- CsVO3 (cesium metavanadate) (Pbcm, #57), (010) slab, 6.1 Å thin film: HSE electron affinity (EA) 2.32 eV
- (100)-oriented ordered Mg0.5Zn0.5O surface (P4/nmm, #129), 4.5 Å thin film: GGA-PBEsol electron affinity (EA) 4.34 eV
- (10-10)-oriented K2Mg2Si2O7 surface (P-31m, #162), 8.8 Å thin film: GGA-PBEsol electron affinity (EA) 0.87 eV
- HfGeO4 (hafnium germanate) (I41/amd, #141), (110) slab, 11.8 Å thin film: r²SCAN+D3(BJ)-ATM electron affinity (EA) 3.93 eV
- Sr2V2O7 (strontium pyrovanadate) (C2/m, #12), (110) slab, 17.6 Å thin film: HSE electron affinity (EA) 2.28 eV
- Rb2VCl4Br2 (I4/mmm), (100) surface, 10.6 Å film: HSE electron affinity (EA) 5.42 eV
- (100)-oriented CuIn2AsS2 surface (I-4m2, #119), 8.1 Å thin film: HSE electron affinity (EA) 4.47 eV
- (100)-oriented InPS2Se2 surface (C2, #5), 8.8 Å thin film: r²SCAN electron affinity (EA) 4.25 eV
- (0001)-oriented hexagonal YH3O3 surface (P63/m, #176), 8.7 Å thin film: vdW-DF3-opt1 electron affinity (EA) 1.87 eV
- Cd3Zn3S4Se2 (C2), (100) surface, 6.0 Å film: r²SCAN electron affinity (EA) 3.71 eV
- (001)-oriented CsAuTeSe2 surface (C2/c, #15), 3.6 Å thin film: HSE electron affinity (EA) 2.64 eV
- (100)-oriented Ag2AlBO4 surface (I-4, #82), 12.0 Å thin film: HSE12s electron affinity (EA) 3.92 eV
- (010)-oriented Rb2CdSbH surface (P21/m, #11), 9.4 Å thin film: HISS+SOC electron affinity (EA) 1.49 eV
- (100)-oriented CuAsTe3 surface (Cmc21, #36), 8.5 Å thin film: optPBE-vdW electron affinity (EA) 4.45 eV
- KHg2AlS4 (I222), (100) surface, 12.8 Å film: GGA-PBEsol electron affinity (EA) 4.06 eV
- Rb2LiRhBr6 (P-3m1), (10-10) surface, 12.6 Å film: HSE12s+SOC electron affinity (EA) 3.24 eV
- (100)-oriented ordered Cs0.2Rb0.8Br surface (Immm, #71), 9.8 Å thin film: SCAN+rVV10 electron affinity (EA) 1.36 eV
- (100)-oriented Cd3Se2Te surface (Imm2, #44), 13.2 Å thin film: r²SCAN electron affinity (EA) 4.23 eV
- Ga6Te5Se, ultrathin sheet: HISS (remark: doubtful) electron affinity (EA) 3.30 eV
- (010)-oriented MgCdHgS3 surface (Imm2, #44), 4.1 Å thin film: r²SCAN+rVV10+SOC electron affinity (EA) 3.86 eV
- (010)-oriented ordered ZnS0.4Se0.2Te0.4 surface (Cm, #8), 6.0 Å thin film: HSE12 (remark: doubtful: the step to a band edge, which was taken from another method's bands, may not hold here) electron affinity (EA) 3.24 eV
- Pb5STe4 (C2/m), (010) surface, 4.5 Å film: HSEsol+SOC electron affinity (EA) 3.59 eV
- ordered InP0.75As0.25, (11-20)-oriented film, thickness ≈ 10 Å, indexed as {110} in the underlying cubic cell, Sb substituted for the outermost As: PBEsol+D3(BJ) electron affinity (EA) 4.04 eV
- BiScTe3 (R3m), sheet, 2 layers: DFT-LDA (remark: doubtful) electron affinity (EA) 5.24 eV
- (11-20)-oriented Tl2MnSnCl6 surface (R-3, #148), 11.1 Å thin film: HSE (remark: not the ground state) electron affinity (EA) 2.86 eV
- LaAuO (R-3m), (11-20) surface, 4.1 Å film: r²SCAN electron affinity (EA) 2.51 eV
- (010)-oriented RaS2 surface (C2/c, #15), 7.2 Å thin film: HSE electron affinity (EA) 1.43 eV
- MgCoO3 (R-3), (0001) surface, 9.0 Å film: HSE electron affinity (EA) 6.75 eV
- CsO (cesium peroxide) (Cmce, #64), (110) slab, 15.9 Å thin film: MS1 electron affinity (EA) 0.60 eV
- CdSiN2 (Pna21), (010) surface, 16.7 Å film: SCAN+rVV10 electron affinity (EA) 3.97 eV
- AgGaTe2 (silver gallium telluride) (P21/c, #14), (010) slab, 8.2 Å thin film: HISS electron affinity (EA) 3.68 eV
- In3GaP4 (I-42m), (100) surface, 8.7 Å film: r²SCAN+D3(BJ)-ATM electron affinity (EA) 4.26 eV